DFT results

Compound	Case	Functional	Remark	Result
H_i defect in amorphous In-Ga-Zn oxide, cation ratio In:Ga:Zn = 2:1:3	-	r²SCAN	a learned potential made the glass; not checked against measurements; the RPA puts such levels lower in energy	SD over sites of the (+1/-1) CTL (hydridic H only at q = -1) 0.17 eV
β-Si<sub>3</sub>N<sub>4</sub>(0001) with 6.0 NH<sub>2</sub>/nm² and 6.0 NH/nm²	band of the symmetric N-H stretch of weakly hydrogen-bonded NH2 bonded to Si (5 modes per cell) at the reacting site before the step N-H* + Hf(NEtMe)4 → N-Hf(NEtMe)3* + HNEtMe, computational cell 1.5 nm² in area	rev-vdW-DF2	such values missed their lab check in r2SCAN+rVV10	harmonic vibrational frequency (intensity-weighted average) 3392 cm-1
surface-bound OSiO on PtSi (011) in the b < a < c axis setting, Si-terminated	-	optB88-vdW//rev-vdW-DF2	the same calculation in rev-vdW-DF2 missed its lab check	E<sub>f</sub> [H<sub>2</sub>O(g)/SiH<sub>4</sub>(g)/H<sub>2</sub>(g) reference] -3.27 eV
bond scission of adsorbed SiClOH that gives OH* and SiCl* on Si-terminated MoSi<sub>2</sub>(112) with the tetragonal crystal structure	-	optB88-vdW//rev-vdW-DF2	not checked against measurements; the surface itself rearranges	reaction energy for separately adsorbed reactants and products -0.07 eV